DFT results

*BH₂I → *BH₂ + *I over Mo(321)
functional: harmonic transition-state theory on rev-vdW-DF2
remark: this method missed its lab check on barriers; no saddle was found on the path
lg(k_rev/s⁻¹) at 300 °C, site-normalised, unit coverages: 0.9
reactive sticking coefficient at 300 °C (log10): 0.0